{"formula": "amorphous oxide with a metal composition of In:Ga:Zn = 2:3:1", "case": "Ga atom (with a share of the trapped electrons; neighbours O at 1.84, 1.90 and 1.91 Å; nearest metal Ga at 2.43 Å; 4.59 Å from the defect) at an O vacancy holding one H (charge -1; as H on metal; the missing O was bonded to 2 In and 1 Ga; nearest metals In at 1.6 Å, Ga at 2.4 Å, In at 2.4 Å, Ga at 2.8 Å and Zn at 3.1 Å)", "xc": "DFT-r2SCAN", "remark": "not checked against measurements; a learned potential made the glass; metals trap two of the electrons, and in HSE06 such forms are almost never as stable as charge +1; without the cell's charged background, about 0.2 eV higher per unit of positive charge; with the core hole its sign may differ", "initial-state contribution to the Ga 1s binding energy shift from the average over Ga atoms in the defect-free film [eV]": -0.05, "initial-state Ga 1s core-level shift (CLS) from the same atom's binding energy in the pristine structure [eV]": -0.42}
{"formula": "indium gallium oxide (amorphous, 1 In per 1 Ga)", "case": "Ga atom (bonded to 6 O; 2.74 Å from the defect) at interstitial H (charge -1; as a hydroxyl; nearest metals Ga at 2.3 Å, In at 2.6 Å, In at 2.7 Å, Ga at 2.7 Å and Ga at 2.7 Å)", "xc": "DFT-r2SCAN", "remark": "not checked against measurements; a learned potential made the glass; metals trap two of the electrons, and in HSE06 such forms are almost never as stable as charge +1; includes a lasting rearrangement of the glass; without the cell's charged background, about 0.2 eV higher per unit of positive charge; with the core hole its sign may differ", "initial-state contribution to the Ga 1s binding energy shift from the average over Ga atoms in the defect-free film [eV]": -0.19, "initial-state Ga 1s core-level shift (CLS) from the same atom's binding energy in the pristine structure [eV]": 0.09}
{"formula": "amorphous Ga2O3", "case": "Ga atom (bonded to 4 O; 3.52 Å from the defect) at an O vacancy with one H 2.9 Å away (charge -1; as H on metal; the missing O was bonded to 3 Ga; the metals nearest to the vacant site are Ga at 1.3 Å, Ga at 1.6 Å, Ga at 2.6 Å, Ga at 3.5 Å and Ga at 3.5 Å)", "xc": "DFT-r2SCAN", "remark": "not checked against measurements; a learned potential made the glass; metals trap two of the electrons; without the cell's charged background, about 0.2 eV higher per unit of positive charge; with the core hole its sign may differ", "initial-state contribution to the Ga 1s binding energy shift from the average over Ga atoms in the defect-free film [eV]": 0.27, "initial-state Ga 1s core-level shift (CLS) from the same atom's binding energy in the pristine structure [eV]": 0.02}
{"formula": "amorphous oxide with a metal composition of In:Ga:Zn = 4:1:1", "case": "Ga atom (bonded to 4 O; 3.93 Å from the defect) at an O vacancy holding one H (charge -1; as H on metal; the missing O was bonded to 3 In and 1 Zn; nearest metals In at 1.9 Å, Zn at 2.2 Å, In at 2.3 Å, In at 2.5 Å and Ga at 3.2 Å)", "xc": "DFT-r2SCAN", "remark": "not checked against measurements; a learned potential made the glass; it may ionize in a larger cell; metals trap two of the electrons, and in HSE06 such forms are almost never as stable as charge +1; without the cell's charged background, about 0.2 eV higher per unit of positive charge; with the core hole its sign may differ", "initial-state contribution to the Ga 1s binding energy shift from the average over Ga atoms in the defect-free film [eV]": -0.10, "initial-state Ga 1s core-level shift (CLS) from the same atom's binding energy in the pristine structure [eV]": 0.00}